DFT results

DFT-PBE gives orthorhombic GeSi2O6 (space group C222) (-0.5% biaxial strain in the (001) plane) (remark: doubtful) a hole mass (harmonic mean over directions) of 2.890 m_e.
DFT-PBE gives Cr2Fe2Ni (space group Fmm2) a volume of 11.4 Å³/atom.
PBE+D3(BJ) predicts that trigonal Nb2S3Se (space group P3m1) (+1% biaxial strain in the (0001) plane) has a lattice constant a of 3.364 Å, a lattice constant c of 11.99 Å, a density of 5.101 g/cm³, a mean distance to the nearest neighbour of 2.491 Å, a shortest distance from Nb to its first shell of neighbours of 2.456 Å and a longest distance from Nb to its first shell of neighbours of 2.603 Å.
DFT (LDA) gives trigonal GaB2N2P (space group P3m1) a calculated band gap of 0.00 eV.
DFT-PBE gives trigonal MgZnO2 (space group P3m1) (at 10 GPa) (remark: without LO-TO splitting) a highest zone-center phonon of 580 cm-1.
WC predicts that a freestanding sheet of VSnS4 has a magnetic moment of 0.11 μB/atom.
optB86b-vdW gives 1T-niobium ditelluride (space group P-3m1) (+3% biaxial strain in the (0001) plane) a density of states within about 0.2 eV of the Fermi level of 0.723 states/eV per atom, a mean Fermi velocity of 3.957 10⁵ m/s, an energy relative to the unstrained cell of 16.03 meV/atom and a mean in-plane stress, positive in tension of 3.151 GPa.
hybrid DFT (HSE06) gives trigonal Hg3Zn3SSe5 (space group P3m1) a calculated band gap of 0.50 eV.
PET-OMAD-S (machine-learned potential) predicts that trigonal Sc5InN6 (space group P-3m1) has a lowest optical phonon at the zone centre (negative if imaginary) of 90.17 cm⁻¹.
Tersoff (force field) gives zincblende SiGe (space group F-43m) a volume of 21.3 Å³/atom.
DFT-PBE gives InGaTe2 (space group I222) (-1% biaxial strain in the (010) plane) a volume of 30.6 Å³/atom.
DFT (r2SCAN) predicts that cubic perovskite lithium tantalate has a calculated smallest direct gap of 3.636 eV. Measurements on LiTaO3 (R3c) find a smallest direct gap of 4.9 eV (298 K).